Computed values

We ran DFT-PBEsol on a sheet of SnSe2 (on the lattice of SnS2) and found that its IP is 5.49 eV. We ran PBE0@PBE on rhombohedral LaLuO<sub>3</sub> (lanthanum lutetium oxide) (space group R-3c) (4 GPa) and found that its theoretical direct gap E<sub>g</sub>,dir is 7.121 eV. Experiment gives LaLuO3 (perovskite, Pnma) at ambient pressure an optical gap of 5.6 eV.